Calculated properties

[DFT-PBEsol] PtTi2SiGe (Pmc2_1, orthorhombic): volume = 15 Å^3/atom
[MACE-MPA-0 (machine-learned potential)] Cu2Ni5V (I4/mmm, tetragonal), biaxial ε∥ = +2.4%, (001) plane: volume = 12 Å^3/atom
[rVV10] C9H7P3 (P-1, triclinic), biaxial ε∥ = +2%, (001) plane: calculated Eg = 1.1 eV
[PBEsol+D3] bct indium, uniaxially strained by +3% along [001], zero transverse strain: density of states within about 0.2 eV of the Fermi energy = 0.406 states/eV per atom, Fermi-surface average of vF = 16.06 10⁵ m/s
[PET-OMat-S (machine-learned potential)] Co7W (Fm-3m, cubic) (remark: without LO-TO splitting): ω_max(Γ) = 270 cm^-1
[DFT (LDA)] TiMo3 (Immm): density of states within about 0.2 eV of the Fermi energy = 0.661 states/eV per atom, Fermi-surface average of vF = 5.175 10⁵ m/s
[HISS] CH3N3O2Se (P-1, triclinic): calculated Eg = 5.8 eV
[DFT-HSE06] Pt2Ag3NiIr (Cm, monoclinic), constrained to the IrNiCu2Ag3 lattice (remark: doubtful: the cell isn't fully relaxed): net spin moment = 0.3 μB/atom